DFT results

tetragonal Co2Cu2Al (space group I4/mmm, #139) by PBE → volume 11.6 Å³ per atom